With r2SCAN, we obtain for FeAl (Pm-3m) (tensile loading in the [111] direction, uniaxial stress state) (remark: a lower, probably false magnetic state was set aside; run without spin, though a magnetic state lies lower at the highest stress) a lateral strain ε_lat parallel to [1-10] at 15% axial extension of -2.8 %.

With r2SCAN, we obtain for CuPd (Pm-3m) (tensile loading in the [111] direction, uniaxial stress state) (remark: past the first instability in r2SCAN) a lateral strain ε_lat parallel to [1-10] at 10% axial extension of -2.5 %, a lateral strain ε_lat parallel to [1-10] at 12.5% axial extension of -3.1 %, a lateral strain ε_lat parallel to [1-10] at 15% axial extension of -3.6 %, a lateral strain ε_lat parallel to [1-10] at 17.5% axial extension of -4.2 %, a lateral strain ε_lat parallel to [1-10] at 20% axial extension of -4.8 % and a lateral strain ε_lat parallel to [1-10] at 22.5% axial extension of -5.4 %.

With r2SCAN, we obtain for ordered Si-for-In substitution (1 per 8 In sites) in InP (F-43m) (charge-neutral In7SiP8 cell with F-43m symmetry, under [111] uniaxial tensile stress, remaining stresses zero) a lateral strain ε_lat parallel to [1-10] at 1% axial extension of -0.3 %, a lateral strain ε_lat parallel to [1-10] at 2.5% axial extension of -0.8 %, a lateral strain ε_lat parallel to [1-10] at 5% axial extension of -1.4 %, a lateral strain ε_lat parallel to [1-10] at 7.5% axial extension of -1.9 %, a lateral strain ε_lat parallel to [1-10] at 10% axial extension of -2.4 % and a lateral strain ε_lat parallel to [1-10] at 12.5% axial extension of -2.6 %.

With r2SCAN, we obtain for WC (P-6m2) (WC structure, uniaxial tensile stress along [0001] superimposed on a constant 8 GPa hydrostatic pressure, stress and strain measured from the pressurized state) a strain perpendicular to both the pulling direction and [2-1-10] at 1% axial extension of -0.2 %, a strain perpendicular to both the pulling direction and [2-1-10] at 2.5% axial extension of -0.5 %, a strain perpendicular to both the pulling direction and [2-1-10] at 5% axial extension of -0.8 %, a strain perpendicular to both the pulling direction and [2-1-10] at 7.5% axial extension of -1.2 %, a strain perpendicular to both the pulling direction and [2-1-10] at 10% axial extension of -1.6 % and a strain perpendicular to both the pulling direction and [2-1-10] at 12.5% axial extension of -1.9 %.